With HSE06 on r2SCAN geometries, we obtain for Sb-doped Si3Ge (P-4m2, 3.12% of Ge sites substituted, 3.8×10²⁰ cm⁻³) (atomically ordered alloy, neutral dopants on a regular lattice, r2SCAN cell of the dopant-free crystal, SOC off) (remark: not checked against measurements) a dopant scattering potential for electrons (rms matrix element times cell volume, between states 0.57 Å⁻¹ apart and 0.21 eV from the band edge) of 4 eV Å³.